optB86b-vdW on r²SCAN geometries run on zirconium carbide (Fm-3m, #225), Os replacing Zr (remark: not checked against measurements) finished: solution energy of Os relative to bulk Os and bulk Zr = 4.26 eV